DFT results

r2SCAN+rVV10 predicts that Se at the Cl position (Se_Cl) in CrFCl2 (Immm) (1 in 16) has a theoretical largest energy gap near the Fermi level of 1.308 eV and a theoretical occupied-unoccupied gap of 1.308 eV. r2SCANh predicts that O substituting for F (next to 1 Mn and 1 Ti) in Ti2MnF9 (P-3m1) (1 in 27) has a theoretical largest energy gap near the Fermi level of 1.214 eV, a theoretical occupied-unoccupied gap of 0.499 eV, a total magnetization of the cell of 17 μB and a largest local magnetic moment (spin contribution) of 4.410 μB.